Simulation summary

compound & space group & functional & remark & mixing energy relative to VHf2Se6 and VHf2S6 in the P-31m structure [meV atom⁻¹] \\
\hline
monoclinic VHf2SeS5 & No. 8 & DFT (LDA) & doubtful: it includes the strain energy of another functional's geometry & 4.676 \\